diffusion of the pair of substitutional Cu and a vacancy on Ti sites along the Σ11 (113)[1-10] symmetric tilt grain boundary in rock-salt TiN by DFT (r2SCAN) (remark: not checked against measurements) => defect segregation energy with respect to bulk TiN (negative = bound) -2.09 eV